DFT results

Task: estimate the r²SCAN+rVV10 result for ZrCuGa [Pnma, no. 62].
Answer: energy of formation -0.52 eV/atom

Task: estimate the HSE06 result for Sc4FeCoSi2Ge2 [Cm, no. 8].
Answer: density of states within about 0.4 eV of the Fermi level 0.414 states/eV per atom and energy of mixing from Sc2FeSiGe and Sc2CoSiGe in the C2/m structure -1.628 meV/atom

Task: estimate the HSE06 result for Y substituting for W in WAl5 [P6322] (1 in 8) (remark: doubtful).
Answer: substitution energy 1.41 eV

Task: estimate the LDA result for a MoO2(110) slab [Fm-3m, no. 225] (8.7 Å thick film) (remark: doubtful: it includes the strain energy of another functional's geometry).
Answer: surface energy 2.04 J/m2